Calculated properties

| formula | space group | system | method | result | experimental value |
|---|---|---|---|---|---|
| wurtzite GaSb | P6_3mc | (11-20) surface plane, 8.5 Å slab | LDA | electron affinity (EA) 4.09 eV | GaSb (zinc blende, F-43m): electron affinity = 4.06 eV |
| zinc-blende GaBi | F-43m | neutral Bi self-interstitial (Bi_i), periodic cell with 32 atoms | PBE | maximum atomic displacement in the host lattice 2.702 Å | - |